Relaxed structures from a DFT study of atomic O adsorbed on Si-terminated TaSi2(10-12) precovered with 15.7 Si per nm²

They can include metastable forms and reference structures, such as a clean host or a free molecule. Learned potentials proposed many of the starting structures, and made any amorphous part.

A slab (OSi84Ta27), relaxed in rev-vdW-DF2 with the first 45 atoms held:
112
Lattice="14.3049 0 0 -4.6427 10.6756 0 0 0 25" pbc="T T F"
Si 10.787 1.638 6
Si 6.519 2.264 6.038
Si -0.298 5.197 6
Si 9.74 5.822 6.038
Si 2.923 8.755 6
Si -1.344 9.381 6.038
Si 13.721 0.529 6.488
Si 2.636 4.087 6.488
Si 5.857 7.646 6.488
Ta 8.317 0.564 6.88
Si 4.068 1.101 6.86
Ta 11.538 4.123 6.88
Si 7.289 4.66 6.86
Ta 0.454 7.681 6.88
Si 10.509 8.218 6.86
Ta 0.257 3.004 7.31
Ta 3.478 6.563 7.31
Ta 6.698 10.121 7.31
Ta 1.67 0.107 7.74
Ta 4.891 3.665 7.74
Ta 8.112 7.224 7.74
Si 9.069 3.049 7.759
Si -2.015 6.607 7.759
Si 1.205 10.166 7.759
Si 12.182 1.921 8.132
Si 1.098 5.48 8.132
Si 4.319 9.038 8.132
Si 6.761 2.045 8.581
Si 2.493 2.671 8.62
Si 9.981 5.604 8.581
Si 5.714 6.229 8.62
Si -1.103 9.162 8.581
Si 8.935 9.788 8.62
Si 9.695 0.936 9.069
Si -1.389 4.494 9.069
Si 1.831 8.053 9.069
Si 0.042 1.508 9.442
Si 3.263 5.067 9.442
Si 6.483 8.625 9.442
Ta 4.291 0.971 9.461
Ta 7.512 4.53 9.461
Ta 10.733 8.088 9.461
Ta 10.536 3.411 9.891
Ta -0.548 6.97 9.891
Ta 2.672 10.528 9.891
Ta 11.959 0.519 10.29
Si 5.038 3.46 10.327
Ta 0.865 4.072 10.318
Ta 4.077 7.615 10.322
Si -2.848 10.57 10.302
Si 8.254 7.033 10.353
Si 8.193 2.29 10.677
Si 11.395 5.877 10.674
Si 0.284 9.43 10.676
Si 2.755 2.472 11.165
Si 12.778 3.064 11.167
Si 5.922 5.994 11.248
Si 1.707 6.642 11.195
Si 9.142 9.512 11.212
Si 4.943 10.172 11.157
Si 5.708 1.318 11.592
Si 8.891 4.923 11.628
Si -2.161 8.445 11.654
Si 2.454 8.992 12.034
Ta 0.302 1.396 12.073
Si 10.424 1.877 12.096
Ta 3.439 4.939 12.137
Si -0.728 5.49 12.133
Ta 6.708 8.507 12.085
Ta 3.231 0.252 12.398
Ta 6.52 3.732 12.473
Ta 9.78 7.289 12.51
Si 12.253 0.279 12.849
Ta 11.111 4.468 12.815
Ta 7.927 0.911 12.885
Si 1.018 3.86 12.921
Si 4.418 7.531 12.942
Ta 0.078 8.068 12.871
Si -3.688 9.7 13.175
Si 4.273 2.57 13.267
Si 7.423 6.22 13.335
Si 8.905 3.239 13.456
Si -2.156 6.803 13.629
Si 0.869 10.495 13.689
Si 1.549 6.191 13.805
Si -1.194 3.213 13.878
Si 5.547 10.573 13.879
Si 1.772 1.499 14.333
Si 3.479 9.386 14.316
Si 4.284 5.719 14.553
Si 13.781 0.617 14.706
Si 2.757 3.665 14.722
Si 7.152 8.198 14.772
Si 6.318 2.173 14.89
Si 6.376 4.624 15.014
Si 9.995 6.044 15.007
Si -1.428 10.341 14.998
Si 9.561 8.706 15.147
Si 10.504 3.575 15.271
Si 1.386 8.635 15.32
Si 8.683 1.785 15.399
Si -0.996 8.044 15.408
Si 7.814 6.182 16.036
Si 5.145 8.814 16.043
Si 12.341 2.057 16.101
Si -0.753 4.179 16.113
Si 1.432 5.123 16.061
Si -2.158 6.117 16.097
Si 5.251 0.269 16.166
Si 2.944 6.959 16.151
Si 10.453 0.398 16.251
O 4.129 7.839 16.999

A slab (OSi84Ta27), relaxed in rev-vdW-DF2 with the first 45 atoms held:
112
Lattice="14.3049 0 0 -4.6427 10.6756 0 0 0 25" pbc="T T F"
Si 10.787 1.638 6
Si 6.519 2.264 6.038
Si -0.298 5.197 6
Si 9.74 5.822 6.038
Si 2.923 8.755 6
Si -1.344 9.381 6.038
Si 13.721 0.529 6.488
Si 2.636 4.087 6.488
Si 5.857 7.646 6.488
Ta 8.317 0.564 6.88
Si 4.068 1.101 6.86
Ta 11.538 4.123 6.88
Si 7.289 4.66 6.86
Ta 0.454 7.681 6.88
Si 10.509 8.218 6.86
Ta 0.257 3.004 7.31
Ta 3.478 6.563 7.31
Ta 6.698 10.121 7.31
Ta 1.67 0.107 7.74
Ta 4.891 3.665 7.74
Ta 8.112 7.224 7.74
Si 9.069 3.049 7.759
Si -2.015 6.607 7.759
Si 1.205 10.166 7.759
Si 12.182 1.921 8.132
Si 1.098 5.48 8.132
Si 4.319 9.038 8.132
Si 6.761 2.045 8.581
Si 2.493 2.671 8.62
Si 9.981 5.604 8.581
Si 5.714 6.229 8.62
Si -1.103 9.162 8.581
Si 8.935 9.788 8.62
Si 9.695 0.936 9.069
Si -1.389 4.494 9.069
Si 1.831 8.053 9.069
Si 0.042 1.508 9.442
Si 3.263 5.067 9.442
Si 6.483 8.625 9.442
Ta 4.291 0.971 9.461
Ta 7.512 4.53 9.461
Ta 10.733 8.088 9.461
Ta 10.536 3.411 9.891
Ta -0.548 6.97 9.891
Ta 2.672 10.528 9.891
Ta 11.953 0.515 10.323
Si 5.037 3.456 10.318
Ta 0.868 4.07 10.327
Ta 4.076 7.618 10.343
Si -2.846 10.569 10.29
Si 8.274 7.04 10.351
Si 8.185 2.291 10.692
Si 11.4 5.876 10.672
Si 0.298 9.432 10.676
Si 2.753 2.476 11.168
Si 12.774 3.058 11.17
Si 5.91 5.972 11.193
Si 1.716 6.643 11.179
Si 9.153 9.513 11.207
Si 4.919 10.166 11.216
Si 5.721 1.306 11.597
Si 8.894 4.943 11.644
Si -2.181 8.421 11.65
Ta 6.736 8.477 12.008
Ta 0.282 1.397 12.079
Si 10.384 1.91 12.064
Ta 3.482 4.949 12.127
Si -0.714 5.497 12.132
Si 2.465 9.019 12.053
Ta 3.243 0.244 12.366
Ta 6.524 3.722 12.451
Ta 9.729 7.308 12.642
Ta 11.138 4.458 12.796
Si 12.129 0.226 12.914
Ta 7.939 0.922 12.918
Ta 0.071 8.078 12.873
Si 1.058 3.875 12.952
Si 4.46 7.527 12.99
Si -3.644 9.745 13.145
Si 7.34 6.204 13.22
Si 4.265 2.578 13.288
Si 8.899 3.299 13.482
Si -2.153 6.807 13.639
Si 1.652 6.231 13.657
Si 0.869 10.503 13.665
Si -1.147 3.221 13.866
Si 10.108 0.178 14.156
Si 1.794 1.5 14.284
Si 3.539 9.304 14.394
Si 7.596 8.422 14.514
Si 4.385 5.696 14.611
Si 13.797 0.63 14.682
Si 6.354 2.163 14.84
Si 2.8 3.604 14.802
Si 6.525 4.646 15.028
Si -1.461 10.313 14.966
Si 10.754 3.433 15.175
Si 10.477 5.825 15.166
Si 9.91 8.834 15.241
Si -0.947 8.041 15.383
Si 8.77 1.901 15.484
Si 1.41 8.835 15.504
Si 8.161 6.292 15.585
Si 2.423 6.178 15.94
Si 5.602 9.075 15.861
Si -0.466 4.199 16.057
Si 5.166 0.361 16.151
Si 12.559 2.121 16.198
Si -1.871 6.16 16.549
Si 10.533 0.645 16.569
O 1.982 7.651 16.584
Si 1.823 4.15 16.902

A slab (OSi84Ta27), relaxed in rev-vdW-DF2 with the first 45 atoms held:
112
Lattice="14.3049 0 0 -4.6427 10.6756 0 0 0 25" pbc="T T F"
Si 10.787 1.638 6
Si 6.519 2.264 6.038
Si -0.298 5.197 6
Si 9.74 5.822 6.038
Si 2.923 8.755 6
Si -1.344 9.381 6.038
Si 13.721 0.529 6.488
Si 2.636 4.087 6.488
Si 5.857 7.646 6.488
Ta 8.317 0.564 6.88
Si 4.068 1.101 6.86
Ta 11.538 4.123 6.88
Si 7.289 4.66 6.86
Ta 0.454 7.681 6.88
Si 10.509 8.218 6.86
Ta 0.257 3.004 7.31
Ta 3.478 6.563 7.31
Ta 6.698 10.121 7.31
Ta 1.67 0.107 7.74
Ta 4.891 3.665 7.74
Ta 8.112 7.224 7.74
Si 9.069 3.049 7.759
Si -2.015 6.607 7.759
Si 1.205 10.166 7.759
Si 12.182 1.921 8.132
Si 1.098 5.48 8.132
Si 4.319 9.038 8.132
Si 6.761 2.045 8.581
Si 2.493 2.671 8.62
Si 9.981 5.604 8.581
Si 5.714 6.229 8.62
Si -1.103 9.162 8.581
Si 8.935 9.788 8.62
Si 9.695 0.936 9.069
Si -1.389 4.494 9.069
Si 1.831 8.053 9.069
Si 0.042 1.508 9.442
Si 3.263 5.067 9.442
Si 6.483 8.625 9.442
Ta 4.291 0.971 9.461
Ta 7.512 4.53 9.461
Ta 10.733 8.088 9.461
Ta 10.536 3.411 9.891
Ta -0.548 6.97 9.891
Ta 2.672 10.528 9.891
Ta 11.952 0.519 10.322
Si 5.03 3.451 10.316
Ta 0.865 4.063 10.311
Ta 4.077 7.623 10.331
Si -2.848 10.569 10.304
Si 8.273 7.049 10.353
Si 8.184 2.293 10.689
Si 11.407 5.876 10.666
Si 0.284 9.425 10.682
Si 2.762 2.466 11.161
Si 12.777 3.061 11.184
Si 5.895 5.974 11.194
Si 1.707 6.636 11.197
Si 9.156 9.527 11.22
Si 4.923 10.179 11.195
Si 5.718 1.305 11.599
Si 8.887 4.957 11.636
Si -2.188 8.431 11.668
Ta 6.736 8.502 12.023
Si 2.452 9.005 12.036
Ta 0.294 1.391 12.068
Si 10.392 1.906 12.068
Si -0.702 5.497 12.14
Ta 3.464 4.95 12.155
Ta 3.248 0.242 12.394
Ta 6.52 3.731 12.441
Ta 9.719 7.313 12.633
Ta 11.127 4.475 12.792
Si 12.164 0.26 12.921
Ta 7.941 0.933 12.921
Si 1.049 3.846 12.886
Si 4.459 7.55 12.948
Ta 0.078 8.033 12.865
Si 7.328 6.212 13.213
Si -3.649 9.745 13.167
Si 4.294 2.569 13.279
Si 8.892 3.312 13.452
Si -2.181 6.819 13.63
Si 0.886 10.468 13.697
Si -1.095 3.451 13.9
Si 1.662 6.28 13.872
Si 10.128 0.178 14.14
Si 1.816 1.522 14.323
Si 3.543 9.352 14.349
Si 7.588 8.392 14.534
Si 4.33 5.815 14.62
Si 13.811 0.715 14.7
Si 2.766 3.707 14.657
Si 6.314 2.173 14.851
Si 6.465 4.677 15.002
Si -1.397 10.307 15.002
Si 10.747 3.426 15.134
Si 10.462 5.823 15.196
Si 9.849 8.947 15.288
Si -0.952 7.988 15.41
Si 1.433 8.614 15.368
Si 8.738 1.934 15.461
Si 8.14 6.269 15.582
Si 5.484 8.915 15.81
Si 1.48 5.106 16.035
Si 5.282 0.274 16.161
Si 12.55 2.193 16.202
Si -0.727 4.325 16.233
Si 2.958 6.918 16.363
Si 10.207 0.442 16.626
Si -2.048 6.299 16.733
O 11.597 1.183 17.184

A slab (OSi84Ta27), relaxed in rev-vdW-DF2 with the first 45 atoms held:
112
Lattice="14.3049 0 0 -4.6427 10.6756 0 0 0 25" pbc="T T F"
Si 10.787 1.638 6
Si 6.519 2.264 6.038
Si -0.298 5.197 6
Si 9.74 5.822 6.038
Si 2.923 8.755 6
Si -1.344 9.381 6.038
Si 13.721 0.529 6.488
Si 2.636 4.087 6.488
Si 5.857 7.646 6.488
Ta 8.317 0.564 6.88
Si 4.068 1.101 6.86
Ta 11.538 4.123 6.88
Si 7.289 4.66 6.86
Ta 0.454 7.681 6.88
Si 10.509 8.218 6.86
Ta 0.257 3.004 7.31
Ta 3.478 6.563 7.31
Ta 6.698 10.121 7.31
Ta 1.67 0.107 7.74
Ta 4.891 3.665 7.74
Ta 8.112 7.224 7.74
Si 9.069 3.049 7.759
Si -2.015 6.607 7.759
Si 1.205 10.166 7.759
Si 12.182 1.921 8.132
Si 1.098 5.48 8.132
Si 4.319 9.038 8.132
Si 6.761 2.045 8.581
Si 2.493 2.671 8.62
Si 9.981 5.604 8.581
Si 5.714 6.229 8.62
Si -1.103 9.162 8.581
Si 8.935 9.788 8.62
Si 9.695 0.936 9.069
Si -1.389 4.494 9.069
Si 1.831 8.053 9.069
Si 0.042 1.508 9.442
Si 3.263 5.067 9.442
Si 6.483 8.625 9.442
Ta 4.291 0.971 9.461
Ta 7.512 4.53 9.461
Ta 10.733 8.088 9.461
Ta 10.536 3.411 9.891
Ta -0.548 6.97 9.891
Ta 2.672 10.528 9.891
Ta 11.954 0.516 10.326
Si 5.032 3.452 10.322
Ta 0.869 4.069 10.329
Si 8.271 7.037 10.347
Ta 4.079 7.621 10.345
Si -2.839 10.577 10.295
Si 8.178 2.287 10.7
Si 11.4 5.873 10.665
Si 0.304 9.427 10.674
Si 2.756 2.474 11.172
Si 12.776 3.054 11.172
Si 5.915 5.967 11.184
Si 1.715 6.637 11.166
Si 9.157 9.523 11.204
Si 4.919 10.164 11.222
Si 5.718 1.305 11.604
Si 8.893 4.942 11.644
Si -2.192 8.429 11.639
Ta 6.744 8.477 11.998
Ta 0.297 1.404 12.096
Si 10.381 1.902 12.058
Si -0.722 5.498 12.125
Si 2.467 9.027 12.058
Ta 3.489 4.956 12.174
Ta 3.257 0.241 12.376
Ta 6.531 3.71 12.439
Ta 9.71 7.32 12.63
Ta 11.137 4.455 12.795
Si 12.126 0.22 12.923
Ta 7.943 0.902 12.933
Ta 0.043 8.078 12.869
Si 1.058 3.874 12.953
Si 4.45 7.53 12.953
Si -3.641 9.752 13.146
Si 7.33 6.21 13.214
Si 4.265 2.562 13.309
Si 8.896 3.295 13.476
Si 1.62 6.242 13.619
Si -2.195 6.815 13.605
Si 0.889 10.48 13.686
Si -1.146 3.229 13.872
Si 10.128 0.233 14.202
Si 1.852 1.504 14.317
Si 3.622 9.275 14.426
Si 7.599 8.463 14.507
Si 4.596 5.575 14.558
Si 13.805 0.642 14.673
Si 6.332 2.111 14.835
Si 2.763 3.679 14.798
Si 6.673 4.576 15.029
Si -1.423 10.274 14.982
Si 10.781 3.406 15.162
Si 10.52 5.793 15.188
Si 9.92 8.87 15.247
Si -0.973 7.961 15.379
Si 1.403 8.677 15.395
Si 8.77 1.929 15.499
Si 8.225 6.33 15.55
Si 2.229 6.45 15.943
O 3.915 6.423 15.857
Si 5.649 9.131 15.906
Si -0.532 4.237 16.058
Si 5.226 0.27 16.17
Si 12.592 2.121 16.212
Si 10.536 0.703 16.612
Si -1.913 6.157 16.661
Si 1.724 4.334 16.877

A slab (OSi84Ta27), relaxed in rev-vdW-DF2 with the first 45 atoms held:
112
Lattice="14.3049 0 0 -4.6427 10.6756 0 0 0 25" pbc="T T F"
Si 10.787 1.638 6
Si 6.519 2.264 6.038
Si -0.298 5.197 6
Si 9.74 5.822 6.038
Si 2.923 8.755 6
Si -1.344 9.381 6.038
Si 13.721 0.529 6.488
Si 2.636 4.087 6.488
Si 5.857 7.646 6.488
Ta 8.317 0.564 6.88
Si 4.068 1.101 6.86
Ta 11.538 4.123 6.88
Si 7.289 4.66 6.86
Ta 0.454 7.681 6.88
Si 10.509 8.218 6.86
Ta 0.257 3.004 7.31
Ta 3.478 6.563 7.31
Ta 6.698 10.121 7.31
Ta 1.67 0.107 7.74
Ta 4.891 3.665 7.74
Ta 8.112 7.224 7.74
Si 9.069 3.049 7.759
Si -2.015 6.607 7.759
Si 1.205 10.166 7.759
Si 12.182 1.921 8.132
Si 1.098 5.48 8.132
Si 4.319 9.038 8.132
Si 6.761 2.045 8.581
Si 2.493 2.671 8.62
Si 9.981 5.604 8.581
Si 5.714 6.229 8.62
Si -1.103 9.162 8.581
Si 8.935 9.788 8.62
Si 9.695 0.936 9.069
Si -1.389 4.494 9.069
Si 1.831 8.053 9.069
Si 0.042 1.508 9.442
Si 3.263 5.067 9.442
Si 6.483 8.625 9.442
Ta 4.291 0.971 9.461
Ta 7.512 4.53 9.461
Ta 10.733 8.088 9.461
Ta 10.536 3.411 9.891
Ta -0.548 6.97 9.891
Ta 2.672 10.528 9.891
Ta 11.955 0.522 10.325
Si 5.03 3.452 10.319
Ta 0.868 4.067 10.33
Si 8.272 7.048 10.348
Ta 4.076 7.615 10.326
Si -2.849 10.572 10.3
Si 8.189 2.291 10.684
Si 11.404 5.882 10.672
Si 0.282 9.43 10.675
Si 2.756 2.466 11.162
Si 12.773 3.067 11.191
Si 5.901 5.971 11.198
Si 1.705 6.641 11.197
Si 9.155 9.528 11.218
Si 4.927 10.177 11.209
Si 5.72 1.307 11.592
Si 8.89 4.952 11.635
Si -2.195 8.436 11.672
Ta 6.737 8.49 12.011
Si 2.455 9.003 12.028
Ta 0.299 1.4 12.066
Si 10.399 1.907 12.074
Ta 3.458 4.953 12.138
Si -0.706 5.503 12.138
Ta 3.242 0.244 12.387
Ta 6.522 3.724 12.448
Ta 9.728 7.313 12.611
Ta 11.128 4.479 12.799
Si 12.147 0.241 12.923
Ta 7.941 0.929 12.909
Si 1.035 3.863 12.938
Si 4.467 7.546 12.944
Ta 0.076 8.058 12.856
Si 7.346 6.218 13.22
Si -3.671 9.746 13.171
Si 4.281 2.566 13.252
Si 8.898 3.298 13.462
Si -2.167 6.824 13.623
Si 0.884 10.483 13.685
Si 1.623 6.282 13.866
Si -1.147 3.386 13.962
Si 10.127 0.225 14.185
Si 1.818 1.525 14.316
Si 3.575 9.367 14.322
Si 4.335 5.762 14.582
Si 7.469 8.392 14.566
Si 13.792 0.73 14.682
Si 2.836 3.689 14.702
Si 6.332 2.169 14.849
Si 6.47 4.661 15.001
Si -1.396 10.301 14.994
Si 10.676 3.53 15.185
Si 10.401 5.928 15.156
Si 1.437 8.655 15.339
Si 9.766 8.929 15.271
Si -0.942 7.985 15.414
Si 8.713 1.94 15.488
Si 8.076 6.281 15.621
Si 5.455 9.053 15.926
Si 1.379 5.049 15.973
Si 5.275 0.298 16.148
Si 12.45 2.136 16.198
Si -0.836 4.335 16.235
Si 3.109 7.094 16.294
Si 10.435 0.649 16.582
Si -2.114 6.335 16.727
O 2.219 5.896 17.145
